First-principles data

* Cr2CaO4 (space group Fd-3m, #227), no spin: revPBE+U (remark: doubtful: it includes the strain energy of another functional's geometry) energy relative to the ferromagnetic start 3461 meV per Cr atom
* spinel CdCr2S4 (space group Fd-3m), no spin: PBE energy relative to the ferromagnetic start 1381 meV per Cr atom
* spinel ZnCr2S4 (space group Fd-3m), no spin: PBE energy relative to the ferromagnetic start 1177 meV per Cr atom
* CrCaCl5 (space group C2/c, #15), no spin: r2SCAN+rVV10 (remark: doubtful: it includes the strain energy of another functional's geometry) energy relative to the ferromagnetic start 2643 meV per Cr atom
* MgCdCr4Se8 (space group F-43m), no spin: PBE (remark: doubtful: it includes the strain energy of another functional's geometry) energy relative to the ferromagnetic start 1417 meV per Cr atom
* CrLiSi2O6 (space group C2/c, #15), no spin: AM05 (remark: doubtful: it includes the strain energy of another functional's geometry) energy relative to the ferromagnetic start 1330 meV per Cr atom
* spinel Cr2CdO4, no spin: PBE (remark: doubtful: it includes the strain energy of another functional's geometry) energy relative to the ferromagnetic start 1856 meV per Cr atom
* CrLaKO4 (space group Cmmm, #65), spins alternating (001) planes: PBEsol (remark: doubtful: it includes the strain energy of another functional's geometry) energy relative to the ferromagnetic start 2.45 meV per Cr atom
* Cr3Te4 (space group C2/m), spins alternating (010) planes: PBE (remark: doubtful: it includes the strain energy of another functional's geometry) energy relative to the ferromagnetic start 148.4 meV per Cr atom
* CuAl2-type CrSb2, no spin: rSCAN (remark: doubtful: it includes the strain energy of another functional's geometry) energy relative to the ferromagnetic start 572.4 meV per Cr atom
* NiAs-type CrSb (space group P63/mmc), spins alternating (0001) planes: PBE (remark: doubtful: it includes the strain energy of another functional's geometry) energy relative to the ferromagnetic start -107.7 meV per Cr atom
* TaCrN2 (space group P4/mmm, #123), spins alternating (001) planes: WC (remark: doubtful: it includes the strain energy of another functional's geometry) energy relative to the ferromagnetic start 90.50 meV per Cr atom
* InCr2LiF8 (space group I422, #97), no spin: revPBE (remark: doubtful: it includes the strain energy of another functional's geometry) energy relative to the ferromagnetic start 2667 meV per Cr atom
* K3CrF7 (space group P4/mbm), no spin: PBE energy relative to the ferromagnetic start 1059 meV per Cr atom
* TaCrC2 (space group R-3m, #166), no spin: PBE energy relative to the ferromagnetic start 166.2 meV per Cr atom
* hexagonal CrCsCl3 (space group P63/mmc, #194), spins alternating (0001) planes: LDA (remark: doubtful: it includes the strain energy of another functional's geometry) energy relative to the ferromagnetic start -36.95 meV per Cr atom
* Cr2F5 (space group C2/c), no spin: LDA (remark: doubtful: it includes the strain energy of another functional's geometry) energy relative to the ferromagnetic start 1534 meV per Cr atom
* Cr4MgO8 (space group F-43m, #216), spins alternating (001) planes: AM05 (remark: doubtful: it includes the strain energy of another functional's geometry) energy relative to the ferromagnetic start 38.83 meV per Cr atom
* Cr2CaBaO6 (space group P4/mmm, #123), no spin: r2SCAN+rVV10 (remark: doubtful: it includes the strain energy of another functional's geometry) energy relative to the ferromagnetic start 648.9 meV per Cr atom
* Cr2NaKSe4 (space group C2/m, #12), spins alternating (100) planes: optB86b-vdW+U (remark: doubtful: it includes the strain energy of another functional's geometry) energy relative to the ferromagnetic start 0.45 meV per Cr atom
* CrF3 (space group R-3c, #167), spins alternating (10-10) planes: rSCAN (remark: doubtful: it includes the strain energy of another functional's geometry) energy relative to the ferromagnetic start -4.35 meV per Cr atom
* CrAgSe2 (space group R3m, #160), spins alternating (10-11) planes: LDA (remark: doubtful: it includes the strain energy of another functional's geometry) energy relative to the ferromagnetic start 22.94 meV per Cr atom
* CrYO3 (space group Pnma, #62), spins alternating (110) planes: AM05 (remark: doubtful: it includes the strain energy of another functional's geometry) energy relative to the ferromagnetic start -45.96 meV per Cr atom
* CrTaNbC3 (space group Amm2), spins alternating (100) planes: PBE (remark: doubtful: it includes the strain energy of another functional's geometry) energy relative to the ferromagnetic start -33.94 meV per Cr atom